LiSrSb (space group P4/nmm) (on the lattice of LiBaSb) was studied in DFT (LDA), where its calculated smallest direct gap equals 0.886 eV.

Sc2O2Se (space group P-3m1) (-1% uniaxial strain along [0001]) was studied in rVV10 (remark: without LO-TO splitting), where its highest zone-center phonon frequency equals 487 cm⁻¹.

Within DFT (PBEsol), Br₃K (space group No. 166) is found to have a calculated band gap of 2.0 eV.

Mo₂Ru₄Si₃Ti₃ (space group No. 139) was studied in r2SCAN+SOC, where its formation energy equals -0.7 eV per atom.

Within TPSS, MoNbSi (space group No. 46) (remark: doubtful: it includes the strain energy of another functional's geometry) is found to have a formation energy of -0.5 eV per atom.

Within r2SCAN+rVV10, Mn₂Mo (space group No. 69) (remark: doubtful) is found to have a density of states within about 0.4 eV of the Fermi level of 0.881 states/eV per atom, a spin polarisation near the Fermi level of -35.24 % and a largest spin moment on one atom of 3.234 μB.

Within BEEF-vdW, AgAl₂LiSe₄ (space group No. 121) is found to have a formation energy of -0.8 eV per atom.

Within AM05, GaNb₂Sb₃ (space group No. 115) is found to have a calculated band gap of 0.0 eV.

Within Stillinger-Weber (force field), Hg4SeTe3 (space group P3m1) is found to have a bulk modulus of 44 GPa.

BiSb3STe5 (space group Pm) (+2.4% uniaxial strain along [001], other dimensions held) was studied in rev-vdW-DF2, where its energy relative to the unstrained cell equals 1.896 meV/atom and its uniaxial stress, positive in tension equals 0.709 GPa.

BeRuTi₂ (space group No. 123) was studied in PET-OMAD-S (machine-learned potential), where its shear modulus (Hill average) equals 63.28 GPa, its Young's modulus (Hill average) equals 167.9 GPa, its highest zone-centre vibration of the computed cell equals 469.4 cm⁻¹, its energy of mixing from BeTi and RuTi in the Pm-3m structure equals 75.17 meV/atom, its Poisson's ratio (Hill average) equals 0.327 and its longitudinal speed of sound in a polycrystal equals 6.234 km/s.

KN₃ (space group No. 166) was studied in PET-OMAD-S (machine-learned potential), where its elastic constant C44 equals 1.32 GPa, its Poisson's ratio (Hill average) equals 0.394, its longitudinal speed of sound in a polycrystal equals 3.605 km/s, its transverse speed of sound in a polycrystal equals 1.505 km/s and its elastic Debye temperature equals 185.9 K.